InGaSSe, two-dimensional (2D) nanosheet by HSE03 => electron affinity (EA) 4.37 eV